DFT results

Calculations on Pt$_{3}$Bi$_{2}$S$_{2}$ (space group I2$_{1}$3) (after r2SCAN structural relaxation) with r2SCAN + SOC + Boltzmann transport with a constant mean free path (remark: not checked against measurements) yield a transverse orbital magnetoresistance Δρ/ρ (averaged over three axes, with field times mean free path at 100 T nm) of 1.7 %, a transverse orbital magnetoresistance Δρ/ρ (averaged over three axes, with field times mean free path at 1000 T nm) of 55 %, a longitudinal orbital magnetoresistance Δρ/ρ (averaged over three axes, with field times mean free path at 100 T nm) of 1.3 % and a longitudinal orbital magnetoresistance Δρ/ρ (averaged over three axes, with field times mean free path at 1000 T nm) of 25 %.

With LAK + Boltzmann transport with a constant mean free path, we obtain for IrTe2 (space group C2/m) (r2SCAN structure, axes b < c < a) (remark: not checked against measurements) a transverse orbital magnetoresistance Δρ/ρ (averaged over three axes, with field times mean free path at 100 T nm) of 0.86 %, a transverse orbital magnetoresistance Δρ/ρ (averaged over three axes, with field times mean free path at 1000 T nm) of 32 %, a longitudinal orbital magnetoresistance Δρ/ρ (averaged over three axes, with field times mean free path at 100 T nm) of 0.67 % and a longitudinal orbital magnetoresistance Δρ/ρ (averaged over three axes, with field times mean free path at 1000 T nm) of 24 %.

With r2SCAN + SOC + Boltzmann transport with a constant mean free path, we obtain for ZrCu2Cd (space group Fm-3m) (r2SCAN structure) (remark: not checked against measurements) a transverse orbital magnetoresistance Δρ/ρ (averaged over three axes, with field times mean free path at 100 T nm) of 0.92 %, a transverse orbital magnetoresistance Δρ/ρ (averaged over three axes, with field times mean free path at 1000 T nm) of 48 %, a longitudinal orbital magnetoresistance Δρ/ρ (averaged over three axes, with field times mean free path at 100 T nm) of 0.21 % and a longitudinal orbital magnetoresistance Δρ/ρ (averaged over three axes, with field times mean free path at 1000 T nm) of 4.8 %.

With LAK + Boltzmann transport with a constant mean free path, we obtain for cubic Laves phase Al$_{2}$Lu (space group Fd$\bar{3}$m) (after r2SCAN structural relaxation) (remark: not checked against measurements) a transverse orbital magnetoresistance Δρ/ρ (averaged over three axes, with field times mean free path at 100 T nm) of 1.5 %, a transverse orbital magnetoresistance Δρ/ρ (averaged over three axes, with field times mean free path at 1000 T nm) of 44 %, a longitudinal orbital magnetoresistance Δρ/ρ (averaged over three axes, with field times mean free path at 100 T nm) of 1.1 % and a longitudinal orbital magnetoresistance Δρ/ρ (averaged over three axes, with field times mean free path at 1000 T nm) of 28 %.

With r2SCAN + SOC + Boltzmann transport with a constant mean free path, we obtain for NaZnSb (space group P4/nmm) (after r2SCAN structural relaxation) (remark: not checked against measurements; its Fermi surface is small, so slight doping could change this greatly; it has a gap, or nearly one, in some functional, so may be no metal) a transverse orbital magnetoresistance Δρ/ρ (averaged over three axes, with field times mean free path at 100 T nm) of 6.3 %, a transverse orbital magnetoresistance Δρ/ρ (averaged over three axes, with field times mean free path at 1000 T nm) of 130 %, a longitudinal orbital magnetoresistance Δρ/ρ (averaged over three axes, with field times mean free path at 100 T nm) of 2.4 % and a longitudinal orbital magnetoresistance Δρ/ρ (averaged over three axes, with field times mean free path at 1000 T nm) of 21 %.

With HSE06 + Boltzmann transport with a constant mean free path, we obtain for fcc Al (after r2SCAN structural relaxation) (remark: not checked against measurements) a transverse orbital magnetoresistance Δρ/ρ (averaged over three axes, with field times mean free path at 100 T nm) of 0.89 %, a transverse orbital magnetoresistance Δρ/ρ (averaged over three axes, with field times mean free path at 1000 T nm) of 21 %, a longitudinal orbital magnetoresistance Δρ/ρ (averaged over three axes, with field times mean free path at 100 T nm) of 0.49 % and a longitudinal orbital magnetoresistance Δρ/ρ (averaged over three axes, with field times mean free path at 1000 T nm) of 9.2 %.

Calculations on IrIn$_{2}$ (space group Fddd) (r2SCAN-relaxed structure, a < b < c) with r2SCAN + SOC + Boltzmann transport with a constant mean free path (remark: not checked against measurements) yield a transverse orbital magnetoresistance Δρ/ρ (averaged over three axes, with field times mean free path at 100 T nm) of 2.9 %, a transverse orbital magnetoresistance Δρ/ρ (averaged over three axes, with field times mean free path at 1000 T nm) of 77 %, a longitudinal orbital magnetoresistance Δρ/ρ (averaged over three axes, with field times mean free path at 100 T nm) of 1.5 % and a longitudinal orbital magnetoresistance Δρ/ρ (averaged over three axes, with field times mean free path at 1000 T nm) of 30 %.

Calculations on B20 PdGa (after r2SCAN structural relaxation) with r2SCAN + Boltzmann transport with a constant mean free path (remark: not checked against measurements) yield a transverse orbital magnetoresistance Δρ/ρ (averaged over three axes, with field times mean free path at 100 T nm) of 1.7 %, a transverse orbital magnetoresistance Δρ/ρ (averaged over three axes, with field times mean free path at 1000 T nm) of 64 %, a longitudinal orbital magnetoresistance Δρ/ρ (averaged over three axes, with field times mean free path at 100 T nm) of 0.68 % and a longitudinal orbital magnetoresistance Δρ/ρ (averaged over three axes, with field times mean free path at 1000 T nm) of 16 %.

Calculations on CsCl-type LuCd (space group Pm-3m) (r2SCAN structure) with r2SCAN + Boltzmann transport with a constant mean free path (remark: not checked against measurements) yield a transverse orbital magnetoresistance Δρ/ρ (averaged over three axes, with field times mean free path at 100 T nm) of 1.4 %, a transverse orbital magnetoresistance Δρ/ρ (averaged over three axes, with field times mean free path at 1000 T nm) of 24 %, a longitudinal orbital magnetoresistance Δρ/ρ (averaged over three axes, with field times mean free path at 100 T nm) of 0.24 % and a longitudinal orbital magnetoresistance Δρ/ρ (averaged over three axes, with field times mean free path at 1000 T nm) of 4.4 %.

With LAK + Boltzmann transport with a constant mean free path, we obtain for MnP-type IrSi (space group Pnma) (r2SCAN structure, axes b < a < c) (remark: not checked against measurements; the lattice has imaginary phonons at 295 K in one or more functionals) a transverse orbital magnetoresistance Δρ/ρ (averaged over three axes, with field times mean free path at 100 T nm) of 0.79 %, a transverse orbital magnetoresistance Δρ/ρ (averaged over three axes, with field times mean free path at 1000 T nm) of 26 %, a longitudinal orbital magnetoresistance Δρ/ρ (averaged over three axes, with field times mean free path at 100 T nm) of 0.23 % and a longitudinal orbital magnetoresistance Δρ/ρ (averaged over three axes, with field times mean free path at 1000 T nm) of 8.7 %.

With HSE06 + Boltzmann transport with a constant mean free path, we obtain for Ba$_{5}$Sn$_{3}$ (space group I4/mcm) (after r2SCAN structural relaxation) (remark: not checked against measurements; its Fermi surface is small, so slight doping could change this greatly) a transverse orbital magnetoresistance Δρ/ρ (averaged over three axes, with field times mean free path at 100 T nm) of 2.9 %, a transverse orbital magnetoresistance Δρ/ρ (averaged over three axes, with field times mean free path at 1000 T nm) of 140 %, a longitudinal orbital magnetoresistance Δρ/ρ (averaged over three axes, with field times mean free path at 100 T nm) of 0.17 % and a longitudinal orbital magnetoresistance Δρ/ρ (averaged over three axes, with field times mean free path at 1000 T nm) of 2.1 %.

Calculations on Ta$_{2}$NiS$_{5}$ (space group Cmcm) (r2SCAN-relaxed structure, a < b < c) with PBEsol + Boltzmann transport with a constant mean free path (remark: not checked against measurements; without dispersion, so weakly bound layers or chains may lie too far apart; it has a gap, or nearly one, in some functional, so may be no metal) yield a transverse orbital magnetoresistance Δρ/ρ (averaged over three axes, with field times mean free path at 100 T nm) of 6.2 %, a transverse orbital magnetoresistance Δρ/ρ (averaged over three axes, with field times mean free path at 1000 T nm) of 97 %, a longitudinal orbital magnetoresistance Δρ/ρ (averaged over three axes, with field times mean free path at 100 T nm) of 3.9 % and a longitudinal orbital magnetoresistance Δρ/ρ (averaged over three axes, with field times mean free path at 1000 T nm) of 23 %.